{"compound": "gamma-PdCl2", "space_group": "P21/c", "system": "gap: HSE06, wavelength: 589, thickness: 500", "expt.": "refractive index 1.75 (monoclinic, at 589 nm, least principal value)", "method": "an independent-particle absorption spectrum (r2SCAN+rVV10, shifted to HSE06's gap)", "calculated optical absorption edge minus bandgap [eV]": 0.64, "difference in optical absorption threshold between polarizations [eV]": 0.11, "linear absorption coefficient at a wavelength of 589 nm [per μm]": 0.00, "theoretical maximum solar cell efficiency for a film 500 nm thick [%]": 6.9, "refractive index n (λ = 589 nm)": 2.51, "Δn(589 nm)": 0.601}
{"compound": "BaHfS3", "space_group": "P63mc", "system": "gap: HSE06, wavelength: 589, thickness: 500", "method": "an independent-particle absorption spectrum (r2SCAN, shifted to HSE06's gap)", "calculated optical absorption edge minus bandgap [eV]": 0.15, "refractive index n (λ = 589 nm)": 2.81, "Δn(589 nm)": 1.145}
{"compound": "monoclinic S2 Sb1", "space_group": "C2/m, no. 12", "system": "gap: HSE06, wavelength: 589, thickness: 500", "method": "an independent-particle absorption spectrum (r2SCAN+rVV10, shifted to HSE06's gap)", "calculated optical absorption edge minus bandgap [eV]": 0.68, "difference in optical absorption threshold between polarizations [eV]": 0.16, "linear absorption coefficient at a wavelength of 589 nm [per μm]": 0.00, "theoretical maximum solar cell efficiency for a film 500 nm thick [%]": 8.8, "refractive index n (λ = 589 nm)": 3.35, "Δn(589 nm)": 0.951}
{"compound": "SrP", "space_group": "Immm", "system": "gap: own, wavelength: 589, thickness: 500", "method": "r2SCAN meta-GGA", "calculated optical absorption edge minus bandgap [eV]": 0.68, "calculated Kane energy EP of the lowest direct interband transition [eV]": 0.00, "difference in optical absorption threshold between polarizations [eV]": 0.91, "linear absorption coefficient at a wavelength of 589 nm [per μm]": 9.13, "theoretical maximum solar cell efficiency for a film 500 nm thick [%]": 7.9, "refractive index n (λ = 589 nm)": 2.95}
{"compound": "monoclinic Cu1 Li1 O2", "space_group": "P21/c, no. 14", "system": "gap: HSE06, wavelength: 589, thickness: 500", "method": "an independent-particle absorption spectrum (r2SCAN+rVV10, shifted to HSE06's gap)", "calculated optical absorption edge minus bandgap [eV]": 0.14, "refractive index n (λ = 589 nm)": 3.58, "Δn(589 nm)": 0.892}
{"compound": "KLiBe2F6", "space_group": "I4", "system": "gap: HSE06, wavelength: 589, thickness: 500", "method": "an independent-particle absorption spectrum (r2SCAN+rVV10, shifted to HSE06's gap)", "calculated optical absorption edge minus bandgap [eV]": 0.37, "refractive index n (λ = 589 nm)": 1.31, "Δn(589 nm)": 0.003}
{"compound": "tetragonal Cs1 In1 Te2", "space_group": "I4/mcm, no. 140", "system": "gap: HSE06, wavelength: 589, thickness: 500", "method": "an independent-particle absorption spectrum (r2SCAN+rVV10, shifted to HSE06's gap)", "calculated optical absorption edge minus bandgap [eV]": 0.80, "difference in optical absorption threshold between polarizations [eV]": 0.09}
{"compound": "tetragonal B1 Ga1 Hg1 Se4", "space_group": "I-4, no. 82", "system": "gap: G0W0, wavelength: 589, thickness: 500", "method": "an independent-particle absorption spectrum (r2SCAN+rVV10, shifted to G0W0's gap)", "calculated optical absorption edge minus bandgap [eV]": 0.03, "refractive index n (λ = 589 nm)": 2.94, "Δn(589 nm)": 0.035}